Computed values

Within r2SCAN meta-GGA, Ca2AgBiS4 (Fmm2) is found to have a compression modulus of 53 GPa. Mn3CrSn2(PO4)6 (P1) was studied in r2SCAN+U, where its compression modulus equals 139 GPa. Within r2SCAN meta-GGA, CaScCu2Ga2 (P-3m1) is found to have a compression modulus of 72 GPa. Nb2Co3Zn (P63/mmc) was studied in r2SCAN meta-GGA, where its compression modulus equals 182 GPa. Y6NiAs2 (P-62m) was studied in r2SCAN meta-GGA, where its compression modulus equals 68 GPa. Ba3Mg2Bi4 (C2/m) was studied in r2SCAN+rVV10, where its compression modulus equals 32 GPa. Within r2SCAN meta-GGA, Cu3AsS4 (P-43m) is found to have a compression modulus of 80 GPa. USi3 (Pm-3m) was studied in r2SCAN meta-GGA, where its compression modulus equals 122 GPa.